DFT results

1. tetragonal Al5Co2Ir2Rh (P4/mmm), in the RhCo2Ni2Al5 lattice: PBEsol net magnetic moment μ 0.04 μB per atom
2. Ti2VTe4 (P-1), +1.6% biaxial strain in the (001) plane: PBEsol net magnetic moment μ 0.00 μB per atom
3. rhombohedral Fe9Hf2Sc (R-3m): r²SCAN net magnetic moment μ 1.46 μB per atom
4. CrMnGe (P63/mmc): LDA (remark: doubtful) net magnetic moment μ 0.11 μB per atom